rSCAN run on Zr2WCrMo2 in C2/m (remark: doubtful: it includes the strain energy of another functional's geometry) finished: excess enthalpy over a mechanical mixture of R3̄m Zr₂WMo₃ and R3̄m Zr₂WCr₃ = 8.865 meV/atom